Formula	System	Method	Remark	Result
F-43m InAs containing 5.6×10²⁰ cm⁻³ of Te_As defects (3.12% of As sites)	periodic doping, neutral charge state, lattice vectors held at pristine r2SCAN+rVV10 values, SOC off	LAK on r2SCAN geometries	not checked against measurements; the sampled k-points may miss some valleys	Fermi level above the conduction band edge 1.163 eV
Ge-doped InGaZnO₄ (R3m, 25% of In sites substituted, 3.1×10²¹ cm⁻³)	Ga and Zn on separate crystal planes, periodically arranged neutral dopants, cell fixed to the undoped r2SCAN one, spin-orbit interaction omitted	r2SCAN	not checked against measurements	Fermi level above the conduction band edge (undoped host with as many electrons in jellium) 1.997 eV
7.6×10²⁰ cm⁻³ As-doped SiC (polytype 3C, F-43m, Si-site dopant fraction 1.56%)	periodic neutral impurities, r2SCAN lattice of the undoped host, spin-orbit coupling neglected	TASK on r2SCAN geometries	not checked against measurements	Fermi level above the conduction band edge (undoped host with as many electrons in rigid bands) 0.450 eV; density of states at the Fermi level (undoped host with as many electrons in rigid bands) 2.7e+21 per eV per cm³
GaN (P63mc) with Si on 6.25% of the Ga sites (2.7×10²¹ cm⁻³)	periodic array of neutral dopants, at the undoped r2SCAN lattice, no spin-orbit coupling	LAK on r2SCAN geometries	not checked against measurements	Fermi level above the conduction band edge (undoped host with as many electrons in rigid bands) 1.853 eV; density of states at the Fermi level (undoped host with as many electrons in rigid bands) 3.6e+21 per eV per cm³
Zr-doped ZnO (P63mc, 1.39% of Zn sites substituted, 5.9×10²⁰ cm⁻³)	periodic neutral impurities, r2SCAN lattice of the undoped host, spin-orbit coupling neglected	TASK on r2SCAN geometries	not checked against measurements	Fermi level above the conduction band edge (undoped host with as many electrons in rigid bands) 1.139 eV; density of states at the Fermi level (undoped host with as many electrons in rigid bands) 2e+21 per eV per cm³
ZnO (P63mc) with Al on 1.39% of the Zn sites (5.9×10²⁰ cm⁻³)	periodic array of neutral dopants, at the undoped r2SCAN lattice, no spin-orbit coupling	TASK on r2SCAN geometries	not checked against measurements	Fermi level above the conduction band edge (undoped host with as many electrons in jellium) 0.793 eV
InGaZnO4 (R3m) with H on 1.56% of the O sites (7.7×10²⁰ cm⁻³)	crystal with Ga and Zn in separate layers, periodic array of neutral dopants, site beside 1 Ga and 3 Zn, at the undoped r2SCAN lattice, no spin-orbit coupling	TASK on r2SCAN geometries	not checked against measurements	Fermi level above the conduction band edge (undoped host with as many electrons in jellium) 0.925 eV
GaN (P63mc) with S on 1.39% of the N sites (6.1×10²⁰ cm⁻³)	periodic array of neutral dopants, at the undoped r2SCAN lattice, no spin-orbit coupling	r2SCAN	not checked against measurements	Fermi level above the conduction band edge (undoped host with as many electrons in rigid bands) 0.968 eV; density of states at the Fermi level (undoped host with as many electrons in rigid bands) 1.3e+21 per eV per cm³
SnO2 (P42/mnm) with Sb on 6.25% of the Sn sites (1.7×10²¹ cm⁻³)	periodic array of neutral dopants, at the undoped r2SCAN lattice, no spin-orbit coupling	r2SCAN	not checked against measurements	Fermi level above the conduction band edge 1.554 eV
GaN:Sn (P63mc, [Sn] = 1.2×10²¹ cm⁻³, 2.78% of Ga sites)	periodic neutral impurities, r2SCAN lattice of the undoped host, spin-orbit coupling neglected	r2SCAN	not checked against measurements	Fermi level above the conduction band edge (undoped host with as many electrons in jellium) 1.343 eV
Ti-substituted R3m InGaZnO₄ (Ga-site fraction 6.25%, dopant density 7.7×10²⁰ cm⁻³)	Ga and Zn on separate crystal planes, periodically arranged neutral dopants, cell fixed to the undoped r2SCAN one, spin-orbit interaction omitted	LAK on r2SCAN geometries	not checked against measurements	Fermi level above the conduction band edge (undoped host with as many electrons in rigid bands) 0.971 eV; density of states at the Fermi level (undoped host with as many electrons in rigid bands) 1.5e+21 per eV per cm³
ZnO:B (P63mc, [B] = 2.6×10²¹ cm⁻³, 6.25% of Zn sites)	periodic neutral impurities, r2SCAN lattice of the undoped host, spin-orbit coupling neglected	LAK on r2SCAN geometries	not checked against measurements	Fermi level above the conduction band edge (undoped host with as many electrons in rigid bands) 1.737 eV; density of states at the Fermi level (undoped host with as many electrons in rigid bands) 3.3e+21 per eV per cm³
In2O3 (Ia-3) with Sn on 6.25% of the In sites (1.9×10²¹ cm⁻³)	periodic array of neutral dopants, site beside 6 O, at the undoped r2SCAN lattice, site symmetry -3, no spin-orbit coupling	r2SCAN	not checked against measurements; another form is close in energy, and other methods may prefer it	Fermi level above the conduction band edge (undoped host with as many electrons in rigid bands) 1.691 eV; density of states at the Fermi level (undoped host with as many electrons in rigid bands) 2.4e+21 per eV per cm³
InGaZnO4 (R3m) with Sc on 25% of the Zn sites (3.1×10²¹ cm⁻³)	crystal with Ga and Zn in separate layers, periodic array of neutral dopants, at the undoped r2SCAN lattice, no spin-orbit coupling	LAK on r2SCAN geometries	not checked against measurements	Fermi level above the conduction band edge 1.893 eV
bulk Si (Fd-3m) containing As_Si defects at a site fraction of 0.463% (2.3×10²⁰ cm⁻³)	periodic neutral impurities, r2SCAN lattice of the undoped host, spin-orbit coupling neglected	LAK on r2SCAN geometries	not checked against measurements	Fermi level above the conduction band edge 0.116 eV
SiGe (F-43m) with 6.25% of the Si atoms replaced by P (1.5×10²¹ cm⁻³)	neutral dopants arranged periodically in an ordered alloy, fixed undoped r2SCAN cell, without spin-orbit interaction	LAK on r2SCAN geometries	not checked against measurements; the sampled k-points may miss some valleys	Fermi level above the conduction band edge (undoped host with as many electrons in jellium) 0.348 eV
Br-doped β-Ga₂O₃ (C2/m, 2.78% of O sites substituted, 1.6×10²¹ cm⁻³)	periodic array of neutral dopants, site beside 3 Ga (1 of them tetrahedral), at the undoped r2SCAN lattice, no spin-orbit coupling	HSE06 on r2SCAN geometries	not checked against measurements; forms that distort the whole host were lower	Fermi level above the conduction band edge (undoped host with as many electrons in jellium) 1.434 eV
ZnO:Zr (P63mc, [Zr] = 1.2×10²¹ cm⁻³, 2.78% of Zn sites)	periodic neutral impurities, r2SCAN lattice of the undoped host, spin-orbit coupling neglected	TASK on r2SCAN geometries	not checked against measurements	Fermi level above the conduction band edge (undoped host with as many electrons in rigid bands) 1.615 eV; density of states at the Fermi level (undoped host with as many electrons in rigid bands) 3e+21 per eV per cm³
3C-SiC (F-43m) with P on 3.12% of the C sites (1.5×10²¹ cm⁻³)	periodic array of neutral dopants, at the undoped r2SCAN lattice, no spin-orbit coupling	TASK on r2SCAN geometries	not checked against measurements	Fermi level above the conduction band edge (undoped host with as many electrons in rigid bands) 0.688 eV; density of states at the Fermi level (undoped host with as many electrons in rigid bands) 3.7e+21 per eV per cm³
Nb-doped SnO₂ (P42/mnm, 2.08% of Sn sites substituted, 5.7×10²⁰ cm⁻³)	periodic neutral impurities, r2SCAN lattice of the undoped host, spin-orbit coupling neglected	TASK on r2SCAN geometries	not checked against measurements; dopant states pin the Fermi level, so the carrier count is an estimate	Fermi level above the conduction band edge (undoped host with as many electrons in rigid bands) 0.674 eV; density of states at the Fermi level (undoped host with as many electrons in rigid bands) 1e+21 per eV per cm³
ZnO (P63mc) with F on 1.39% of the O sites (5.9×10²⁰ cm⁻³)	periodic array of neutral dopants, at the undoped r2SCAN lattice, no spin-orbit coupling	LAK on r2SCAN geometries	not checked against measurements	Fermi level above the conduction band edge (undoped host with as many electrons in rigid bands) 0.835 eV; density of states at the Fermi level (undoped host with as many electrons in rigid bands) 1.4e+21 per eV per cm³
4H-SiC (P63mc) with As on 2.08% of the C sites (1.0×10²¹ cm⁻³)	periodic array of neutral dopants, site beside 4 Si (hexagonal), at the undoped r2SCAN lattice, site symmetry 3m, no spin-orbit coupling	HSE06 on r2SCAN geometries	not checked against measurements; another form is close in energy, and other methods may prefer it	Fermi level above the conduction band edge (undoped host with as many electrons in rigid bands) 0.329 eV; density of states at the Fermi level (undoped host with as many electrons in rigid bands) 6.5e+21 per eV per cm³
InP (F-43m) with Sn on 6.25% of the In sites (1.2×10²¹ cm⁻³)	periodic array of neutral dopants, at the undoped r2SCAN+rVV10 lattice, no spin-orbit coupling	HSE06 on r2SCAN geometries	not checked against measurements	Fermi level above the conduction band edge (undoped host with as many electrons in rigid bands) 1.088 eV; density of states at the Fermi level (undoped host with as many electrons in rigid bands) 7.3e+21 per eV per cm³
InP (F-43m) with Te on 3.7% of the P sites (7.3×10²⁰ cm⁻³)	periodic array of neutral dopants, at the undoped r2SCAN+rVV10 lattice, no spin-orbit coupling	HSE06 on r2SCAN geometries	not checked against measurements	Fermi level above the conduction band edge (undoped host with as many electrons in rigid bands) 1.006 eV; density of states at the Fermi level (undoped host with as many electrons in rigid bands) 4.7e+21 per eV per cm³